r2SCAN molecular dynamics predicts that the recoil ejection of HfF3 from the surface of monoclinic HfO2(001) fluorinated with 7.6 bridging F per nm², then with O replaced by 2 F at a density of 0.9 per nm² (outward-normal kick to the whole HfF3 group incl. shared ligands, 4 Hf-O and 3 F-Hf bonds to the surface, Hf 2.30 Å below the highest atom, 1.06 nm² cell, 0 K, one trajectory, 23.94 eV recoil, departing fragment = kicked atoms plus ligands that stayed on them, minus any that broke away) (remark: may be off, as the trajectory didn't conserve energy well) has a kinetic energy of the departing fragment along the normal (at 276.93 fs) of 2.52 eV.